Simulation summary

rev-vdW-DF2 predicts that CrNbS$_{2}$Se$_{2}$ in P2/m, monoclinic (-2.4% uniaxial strain along [010]) has a longest distance from Se to its first shell of neighbours of 2.591 Å and a mean transverse strain of 0.590 %.

PBE+D3(BJ) predicts that NbS$_{3}$SeW in C2/m, monoclinic (-1.5% biaxial strain in the (100) plane) has a longest distance from Se to its first shell of neighbours of 2.565 Å and a strain normal to the (100) plane of 0.455 %.

r2SCAN+D3(BJ) gives ordered SnS$_{1.5}$Se$_{0.5}$ in Cm, monoclinic (at 1.5 GPa) a longest distance from Se to its first shell of neighbours of 2.677 Å and a change in volume of -4.541 %.

PBEsol predicts that Sn2SiGeSe8 in P-1 (at 4 GPa) has a longest distance from Se to its first shell of neighbours of 2.913 Å and a change in volume of -8.114 %.

PBEsol gives SnGe3SSe3 in Pmm2 (at 8 GPa) a longest distance from Se to its first shell of neighbours of 2.855 Å and a change in volume of -10.91 %.

PBE predicts that GeSc$_{2}$Se$_{2}$Te$_{2}$ in Imm2, orthorhombic has a longest distance from Se to its first shell of neighbours of 2.898 Å.

rev-vdW-DF2 gives ordered GeS$_{0.25}$Se$_{0.5}$Te$_{0.25}$ in Pm, monoclinic (-0.5% uniaxial strain along [010]) a longest distance from Se to its first shell of neighbours of 2.613 Å and a mean transverse strain of 0.271 %.

PBEsol predicts that La$_{4}$O$_{4}$SSe in P2/m, monoclinic (+3.6% biaxial strain in the (001) plane) has a longest distance from Se to its first shell of neighbours of 3.163 Å and a strain normal to the (001) plane of -3.144 %.

rev-vdW-DF2 predicts that ordered GeS$_{0.25}$Se$_{0.75}$ in Pm, monoclinic (+3.6% biaxial strain in the (001) plane) has a longest distance from Se to its first shell of neighbours of 2.635 Å and a strain normal to the (001) plane of -1.580 %.

r2SCAN+D3(BJ) gives ordered MoSe$_{1.5}$Te$_{0.5}$ in Imm2, orthorhombic (+1.5% biaxial strain in the (010) plane) a longest distance from Se to its first shell of neighbours of 2.552 Å and a strain normal to the (010) plane of -0.678 %.

PBE gives kieserite-type MgH2SeO5 in C2/c (-3% uniaxial strain along [010]) a longest distance from Se to its first shell of neighbours of 1.681 Å and a mean transverse strain of 0.954 %.

rVV10 predicts that WPtSe4 in P2/m (at 1.5 GPa) has a longest distance from Se to its first shell of neighbours of 2.615 Å and a change in volume of -3.161 %.

LDA predicts that ordered Mg$_{0.375}$Cd$_{0.5}$Hg$_{0.125}$Se in Pm, monoclinic (-1% biaxial strain in the (010) plane) has a longest distance from Se to its first shell of neighbours of 2.620 Å and a strain normal to the (010) plane of 1.169 %.

PBE+D3(BJ) predicts that HfPtSe$_{4}$ in P2/m, monoclinic (-2.4% biaxial strain in the (100) plane) has a longest distance from Se to its first shell of neighbours of 2.650 Å and a strain normal to the (100) plane of 2.154 %.

PBEsol predicts that Ga6Se7 in P21/m (+1% biaxial strain in the (001) plane) has a longest distance from Se to its first shell of neighbours of 2.777 Å and a strain normal to the (001) plane of -1.008 %.

PBEsol gives Cd$_{5}$HgS$_{3}$Se$_{3}$ in Cm, monoclinic (+3% biaxial strain in the (001) plane) a longest distance from Se to its first shell of neighbours of 2.665 Å and a strain normal to the (001) plane of -3.870 %.

r2SCAN gives elemental selenium in C2/m, monoclinic (at 0.5 GPa) a longest distance from Se to its first shell of neighbours of 3.121 Å and a change in volume of -0.923 %.

PBE+D3(BJ) predicts that Bi2Sb2Se3Te3 in Cm (-1% uniaxial strain along [010]) has a longest distance from Se to its first shell of neighbours of 2.893 Å and a mean transverse strain of 0.341 %.

PBEsol gives Cd3SeTe2 in Cm (-1% uniaxial strain along [001]) a longest distance from Se to its first shell of neighbours of 2.673 Å and a mean transverse strain of 0.407 %.

rev-vdW-DF2 gives ordered W$_{0.75}$Mo$_{0.25}$SeTe in Pm, monoclinic (-1.2% uniaxial strain along [100]) a longest distance from Se to its first shell of neighbours of 2.563 Å and a mean transverse strain of 0.234 %.

PBE+D3(BJ) gives SSe$_{2}$ in C2, monoclinic (-2% biaxial strain in the (001) plane) a longest distance from Se to its first shell of neighbours of 2.445 Å and a strain normal to the (001) plane of 0.983 %.

PBE+D3(BJ) predicts that SeO2 in Pmc21 (+2% biaxial strain in the (001) plane) has a longest distance from Se to its first shell of neighbours of 1.846 Å and a strain normal to the (001) plane of -2.076 %.

PBE predicts that CuSeS in Pca21 (+3% biaxial strain in the (001) plane) has a longest distance from Se to its first shell of neighbours of 2.217 Å and a strain normal to the (001) plane of -3.012 %.

PBE+D3(BJ) gives Se$_{4}$SnZr in P2/m, monoclinic (-1.5% biaxial strain in the (100) plane) a longest distance from Se to its first shell of neighbours of 2.786 Å and a strain normal to the (100) plane of 1.478 %.

PBE gives ordered Cd$_{0.25}$Zn$_{0.75}$S$_{0.75}$Se$_{0.25}$ in Cm, monoclinic (+1.6% biaxial strain in the (001) plane) a longest distance from Se to its first shell of neighbours of 2.522 Å and a strain normal to the (001) plane of -1.581 %.

PBEsol gives Se2MoO9 in Cmmm (at 6 GPa) a longest distance from Se to its first shell of neighbours of 1.820 Å and a change in volume of -4.249 %.

PBE predicts that FeSeTe in Pmn2$_{1}$, orthorhombic has a longest distance from Se to its first shell of neighbours of 2.762 Å.

PBEsol predicts that AlCNa$_{3}$Se in Ima2, orthorhombic (+1% biaxial strain in the (001) plane) has a longest distance from Se to its first shell of neighbours of 3.251 Å and a strain normal to the (001) plane of -0.856 %.

PBEsol gives Ge$_{5}$Se$_{6}$Sn in Pm, monoclinic (+1% biaxial strain in the (001) plane) a longest distance from Se to its first shell of neighbours of 3.113 Å and a strain normal to the (001) plane of -0.098 %.

PBE+D3(BJ) predicts that MoNbSe$_{8}$W$_{2}$ in Imm2, orthorhombic has a longest distance from Se to its first shell of neighbours of 2.572 Å.

PBEsol gives CdSnHg2Se4 in Pmmm (-4.5% biaxial strain in the (001) plane) a longest distance from Se to its first shell of neighbours of 2.907 Å and a strain normal to the (001) plane of 5.317 %.

PBE gives ordered Cd$_{0.75}$Zn$_{0.25}$S$_{0.5}$Se$_{0.5}$ in Pm, monoclinic (-1.5% uniaxial strain along [010]) a longest distance from Se to its first shell of neighbours of 2.668 Å and a mean transverse strain of 0.480 %.